Simulation summary

Cd₂HgS₂Te (P3m1, trigonal) by PBEsol -> lattice constant a 4.287 Å, lattice constant c 10.53 Å, density 6.115 g/cm³, mean distance to the nearest neighbour 2.570 Å
NaBe₄As₃ (R-3m, rhombohedral) by r2SCAN -> mean electron effective mass 0.32 electron masses
Sr2MnO2Cl2 (I4/mmm), +1.6% uniaxial strain along [001], other dimensions held by PBEsol+SOC -> computed band gap 0.00 eV
HfPbGe2O8 (P2/m) by HLE16 -> mean electron effective mass 0.26 electron masses